DFT results

When AcAg4Cd2 in I4/mmm is calculated with r2SCAN, the d_NN(Ag–Ag) is 2.79 Å, the d_NN(Cd–Cd) is 2.83 Å and the shortest Ac–Ag bond length is 3.20 Å. When KTlUBr6 in P-31c is calculated with r2SCAN+U, the shortest U–Br bond length is 2.80 Å, the shortest Tl–Br bond length is 3.31 Å and the shortest K–Br bond length is 3.34 Å. We ran r2SCAN on F6PtRb in P-1 and found that its shortest Pt–F bond length is 1.88 Å and its shortest Rb–F bond length is 2.90 Å. When EuSrTl2 in P4/mmm is calculated with r2SCAN, the shortest Eu–Tl bond length is 3.41 Å and the shortest Sr–Tl bond length is 3.54 Å. When In9Rh4Zr11 in Cmmm is calculated with r2SCAN, the shortest Zr–Rh bond length is 2.70 Å, the shortest Rh–In bond length is 2.90 Å and the shortest Zr–In bond length is 3.03 Å. When LaRh6SbSi3 in P-6m2 is calculated with r2SCAN, the shortest Rh–Si bond length is 2.46 Å, the shortest Rh–Sb bond length is 2.57 Å and the shortest La–Rh bond length is 3.07 Å. We ran r2SCAN on BaCu2EuF2S2 in P4mm and found that its shortest Cu–S bond length is 2.40 Å, its shortest Eu–F bond length is 2.47 Å and its shortest Ba–F bond length is 2.61 Å. We ran r2SCAN on tetragonal SrC2 in I4/mmm and found that its d_NN(C–C) is 1.25 Å and its shortest Sr–C bond length is 2.78 Å. When As2K4Ni in R-3m is calculated with r2SCAN+rVV10, the shortest Ni–As bond length is 2.21 Å, the shortest K–As bond length is 3.36 Å and the shortest K–Ni bond length is 3.39 Å. We ran r2SCAN+U on Cd2FeNa3O6 in C2/m and found that its shortest Fe–O bond length is 1.90 Å, its shortest Cd–O bond length is 2.29 Å and its shortest Na–O bond length is 2.31 Å. When HfS3Sc in P21/m is calculated with r2SCAN, the shortest Hf–S bond length is 2.52 Å and the shortest Sc–S bond length is 2.53 Å. We ran r2SCAN on Rb4PmAc3O8 in R-3m and found that its shortest Pm–O bond length is 2.44 Å, its shortest Ac–O bond length is 2.52 Å and its shortest Rb–O bond length is 3.00 Å. When Cu3NiSc4 in P4/mmm is calculated with r2SCAN, the shortest Sc–Ni bond length is 2.74 Å and the shortest Sc–Cu bond length is 2.79 Å. We ran r2SCAN on CCo2NiSc in P4/mmm and found that its shortest Ni–C bond length is 1.91 Å, its shortest Co–C bond length is 1.93 Å and its shortest Sc–Co bond length is 2.72 Å. We ran r2SCAN+rVV10 on Ba6PdPt2 in P-31m and found that its shortest Ba–Pt bond length is 3.11 Å and its shortest Ba–Pd bond length is 3.15 Å. We ran r2SCAN on LiS3SrY in C2/m and found that its shortest Li–S bond length is 2.49 Å, its shortest Y–S bond length is 2.71 Å and its shortest Sr–S bond length is 2.96 Å. We ran r2SCAN on ErGeRu in Pnma and found that its shortest Ru–Ge bond length is 2.51 Å and its shortest Er–Ru bond length is 2.90 Å. We ran r2SCAN on Pd2RhZr3 in Cmmm and found that its shortest Zr–Rh bond length is 2.80 Å and its shortest Zr–Pd bond length is 2.84 Å. We ran r2SCAN on PS3Yb in P21/c and found that its shortest P–S bond length is 2.02 Å and its shortest Yb–S bond length is 2.84 Å. We ran r2SCAN on Ti6IrSn in Amm2 and found that its shortest Ti–Ir bond length is 2.63 Å, its d_NN(Ti–Ti) is 2.71 Å and its shortest Ti–Sn bond length is 2.80 Å. We ran r2SCAN+rVV10 on U2H2I3Br in P3m1 and found that its shortest U–H bond length is 2.35 Å, its shortest U–Br bond length is 3.03 Å, its shortest H–I bond length is 3.18 Å and its shortest U–I bond length is 3.21 Å. We ran r2SCAN on GaNb6V in Pm-3 and found that its d_NN(Nb–Nb) is 2.53 Å, its shortest Nb–V bond length is 2.88 Å and its shortest Nb–Ga bond length is 2.90 Å. We ran r2SCAN on CeIrIn in P-62m and found that its shortest Ir–In bond length is 2.75 Å and its shortest Ce–Ir bond length is 3.03 Å. When F6Li2SnZn in R3 is calculated with r2SCAN, the shortest Li–F bond length is 1.89 Å, the shortest Zn–F bond length is 2.05 Å and the shortest Sn–F bond length is 2.38 Å. When WFeSn in F-43m is calculated with r2SCAN, the shortest Fe–Sn bond length is 2.53 Å and the shortest W–Fe bond length is 2.53 Å. We ran r2SCAN on BaGa2Mg3 in Immm and found that its shortest Mg–Ga bond length is 2.69 Å, its d_NN(Ga–Ga) is 2.85 Å and its shortest Ba–Ga bond length is 3.41 Å. We ran r2SCAN+rVV10 on Ni2S3Ta in P21/m and found that its shortest Ni–S bond length is 2.21 Å and its shortest Ta–S bond length is 2.35 Å. When BaHI2K in P4/nmm is calculated with r2SCAN+rVV10, the shortest Ba–H bond length is 2.73 Å and the shortest K–I bond length is 3.38 Å. We ran r2SCAN on AgZn2WO6 in P1 and found that its shortest W–O bond length is 1.84 Å, its shortest Zn–O bond length is 1.88 Å and its shortest Ag–O bond length is 2.13 Å. When Cl8Fe2Na in C2/m is calculated with r2SCAN+U+rVV10, the shortest Fe–Cl bond length is 2.18 Å and the shortest Na–Cl bond length is 2.76 Å. We ran r2SCAN on W2Ni3Si in Amm2 and found that its shortest Ni–Si bond length is 2.24 Å, its d_NN(Ni–Ni) is 2.31 Å and its shortest W–Ni bond length is 2.68 Å. We ran r2SCAN on La3PrZr4O14 in R-3m and found that its shortest Zr–O bond length is 2.10 Å, its shortest La–O bond length is 2.34 Å and its shortest Pr–O bond length is 2.34 Å.